First-principles data

HSE06+D3 predicts that GaSF (R3m) (remark: doubtful: two programs disagree under rVV10) has a minimum first-shell coordination distance d_min of Ga of 1.759 Å and a maximum distance from Ga to its first-shell neighbors of 1.759 Å.

r²SCAN gives monoclinic Ga₂SeTe₂ (#9) a minimum first-shell coordination distance d_min of Ga of 2.353 Å and a maximum distance from Ga to its first-shell neighbors of 2.691 Å.

r²SCAN predicts that monoclinic Ga₃Al₂Bi₃Sb₂ (#5) has a minimum first-shell coordination distance d_min of Ga of 2.668 Å and a maximum distance from Ga to its first-shell neighbors of 2.745 Å.

r²SCAN predicts that triclinic MgGaAlSeSTe₂ (#1) (remark: doubtful: two programs disagree under PBEsol) has a minimum first-shell coordination distance d_min of Ga of 2.322 Å.

r²SCAN predicts that monoclinic In₃GaP₂Sb₂ (#5) has a minimum first-shell coordination distance d_min of Ga of 2.392 Å and a maximum distance from Ga to its first-shell neighbors of 2.660 Å.

r²SCAN gives β-Ga₂O₃ (#12) a minimum first-shell coordination distance d_min of Ga of 1.840 Å and a maximum distance from Ga to its first-shell neighbors of 2.077 Å.

r²SCAN predicts that monoclinic CaGaAlSe₂S₂ (#4) (remark: doubtful: two programs disagree under PBEsol) has a minimum first-shell coordination distance d_min of Ga of 2.272 Å.

HSE06 gives Cu2Ga2STe3 (C2) a minimum first-shell coordination distance d_min of Ga of 2.347 Å and a maximum distance from Ga to its first-shell neighbors of 2.643 Å.